DFT results

Task: estimate the r2SCAN+rVV10 result for SrTh13RuS13 (Cmcm).
Answer: ΔHf -1.98 eV/atom

Task: estimate the r²SCAN result for KB2C4N2 (P-6m2).
Answer: ΔHf -0.61 eV/atom

Task: estimate the HSE06 result for WLaBaNaO6 (Pc).
Answer: ΔHf -2.74 eV/atom

Task: estimate the r2SCAN+rVV10 result for AgK5O2S (P4/mmm).
Answer: ΔHf -1.15 eV/atom

Q: What does r2SCANh give for BiAuCu5Ca6P5 (P-62m)?
A: The ΔHf is -0.94 eV/atom.

Q: What does r²SCAN give for Hg2ZnBeS4 (I-4)?
A: The ΔHf is -0.64 eV/atom.

Q: What does PBEsol give for Y2Ba3O6 (Cmce)?
A: The ΔHf is -3.06 eV/atom.

Task: estimate the r²SCAN result for Ni16Sc6Si7 (Fm-3m).
Answer: ΔHf -0.77 eV/atom

Q: What does r²SCAN give for Co4Mn2Nb2Sb3As (C2)?
A: The ΔHf is -0.31 eV/atom.

Task: estimate the r²SCAN result for WRu3 (P63/mmc).
Answer: ΔHf -0.05 eV/atom

Q: What does r2SCAN+rVV10 give for CaCs2F4 (I4/mmm)?
A: The ΔHf is -3.55 eV/atom.

Task: estimate the r²SCAN result for Nb2Re (P-3m1).
Answer: ΔHf -0.25 eV/atom

Q: What does r²SCAN give for Pt3Co8 (C2/m)?
A: The ΔHf is -0.07 eV/atom.

Q: What does r²SCAN give for CdRbAs (P213)?
A: The ΔHf is -0.48 eV/atom.

Q: What does r²SCAN give for WMoO6 (P-1)?
A: The ΔHf is -2.18 eV/atom.

Q: What does r2SCAN+rVV10 give for Mg3AgTlTe5 (P1)?
A: The ΔHf is -0.64 eV/atom.